Simulation summary

[PBE] PbZrO2Se (space group P4mm), -1% biaxial strain in the (100) plane: hole mass (harmonic mean over directions) = 0.586 m_e, energy relative to the unstrained cell = 1.828 meV/atom, mean in-plane stress, positive in tension = -1.424 GPa